First-principles data

Calculations on SrHfO3 in the perovskite structure with 1 Nb and 1 N substituting for Hf and O, respectively, per 8 f.u. (lowest arrangement found, stress-free, space group P1, pseudocubic axes a ≤ b ≤ c, single domain at 0 K and fixed strain) with r²SCAN+rVV10 with PBEsol's Born charges and ε∞ (remark: this method missed its lab check; the cell is polar, so this may be a frozen ferroelectric's response) yield a minimum eigenvalue of the total (electronic + ionic) dielectric tensor of 27.1, an intermediate principal value of the static permittivity tensor of 31.7 and a maximum static dielectric eigenvalue ε_max of 34.0.
Calculations on one In atom on a free-standing 1H-MoS2 sheet with a MoS3 vacancy complex cut from the top side, three S neighbours of the missing Mo being absent with rev-vdW-DF2 on r²SCAN+rVV10 geometries (remark: the same calculation in r2SCAN+rVV10 missed its lab check) yield a binding energy at the most stable site, relative to the free atom (positive = bound) of 2.53 eV, a ΔETS for atom permeation, referenced to the gas-phase atom of -1.75 eV, an energy at the most stable site relative to an adatom on the pristine sheet of -1.26 eV and a transition-state energy of through-layer migration, adatom on the pristine layer as reference of -0.48 eV.
Calculations on an O self-interstitial in beta-gallium oxide (charge +1, spin 1/2, about C1 symmetry, nucleus: O with 1 O at 1.31 Å and 1 Ga at 2.00 Å, part of the defect and with the most spin) with HSE06 yield a ¹⁷O A_iso of -47.1 MHz, a ¹⁷O dipolar hyperfine coupling T (A∥ = a_iso + 2T) of -92.1 MHz, a quadrupolar coupling constant χ of oxygen-17 of 14.7 MHz, an asymmetry of the EFG tensor of 0.89, a spin density integrated over the atom's Voronoi cell of 0.510 electrons and an integrated s spin density inside the atomic PAW sphere of 0.009 electrons.
With transition-state theory on rev-vdW-DF2//r²SCAN+rVV10, we obtain for the reaction Mo(CO)6 → Mo(CO)5* + CO* at a full inhibitor layer of methanesulfonic acid (bound by MeSO3H → CH3SO3* + ½ H2; 5.9 per nm²) on clean molybdenum (110) surface (1.54 nm² cell, gas at 10 Pa) (remark: not checked against measurements; from a constrained structure, not a true saddle; the final products' energy is unknown; the inhibitors move aside, over an unknown barrier; with estimated vibrations) a log₁₀ of the net reaction rate per surface site (s⁻¹) at 150 °C, side reactions ignored of -75.5, a log₁₀ of the net reaction rate per surface site (s⁻¹) at 250 °C, side reactions ignored of -61.8 and a log₁₀ of the net reaction rate per surface site (s⁻¹) at 350 °C, side reactions ignored of -52.4.
With rev-vdW-DF2, we obtain for AlH2Cl adsorbed on Al/Ir-terminated IrAl(110) (remark: this method missed its lab check on binding energies; a bond is so stretched that an adsorbate may be little more than its pieces) a harmonic ΔG_ads at 200 °C, 10 Pa of -2.35 eV, a harmonic ΔG_ads at 300 °C, 10 Pa of -2.10 eV and a harmonic ΔG_ads at 400 °C, 10 Pa of -1.86 eV.
With r2SCAN, we obtain for a Zn atom (bonded to 4 O; 3.88 Å from the defect) at interstitial H (charge +1; as a hydroxyl; nearest metals In at 2.6 Å, In at 2.7 Å, Zn at 2.8 Å, Zn at 3.0 Å and In at 3.1 Å) in low-density amorphous InGaZnO4 (5.53 g/cm³) (remark: such values missed their lab check; a learned potential made the glass) a QCC C_Q for Zn-67 of 22.2 MHz and an asymmetry ηQ of the quadrupole coupling tensor of 0.49.
Calculations on an Ta(100) substrate with a pseudomorphic Zn coating with r²SCAN+rVV10 (remark: this method missed its lab check on wetting) yield a ΔE per atom for adding monolayer 1 from unstrained bulk metal (< 0 for wetting) of -0.75 eV, a formation energy per atom of monolayer 2 relative to the unstrained bulk metal of -0.08 eV, a formation energy per atom of monolayer 3 relative to the unstrained bulk metal of 0.04 eV, an areal energy cost of depositing the first monolayer from the bulk metal (negative if favorable) of -1.10 J/m², a binding energy per atom of the first monolayer relative to free atoms (positive = bound) of 2.43 eV and an energy per atom to bury the first monolayer beneath the top substrate layer of 1.51 eV.
With ωB97M-V//ωB97X-D3(BJ), we obtain for gaseous Pd(O2CH) (name: (formato)palladium) a Pd 4d character of the orbital vacated on vertical ionization of 79 %, an O 2p character of the orbital vacated on vertical ionization of 14 % and a root-mean-square orbital radius r_rms of the electron removed by vertical ionization of 1.2 Å.